Simulation summary

formula & case & method & remark & log10 of the net rate per site in s⁻¹ at 250 °C, ignoring competing reactions & log10 of the net rate per site in s⁻¹ at 400 °C, ignoring competing reactions & log10 of the net rate per site in s⁻¹ at 550 °C, ignoring competing reactions \\
\hline
amorphous SiO$_{2}$ with 4.1×10¹⁴ OH/cm² & reaction O-H* + MoO2Br2 → O-MoO2Br* + HBr at a full inhibitor layer of bis(dimethylamino)dimethylsilane (bound by SiMe2(NMe2)2 + H* → SiC4H12N* + C2H7N; 2.1 per nm²), less one molecule per cell,, 1.45 nm² cell, gas at 10 Pa & transition-state theory on HSE06-D3(BJ)//r²SCAN+rVV10 & not checked against measurements; a higher saddle may lie on the way; an unconfirmed saddle; one patch of a glass that a learned potential made; the reference layer relaxed to a lower form; the slab has a lower form; with estimated vibrations & -0.3 & -0.5 & -0.6 \\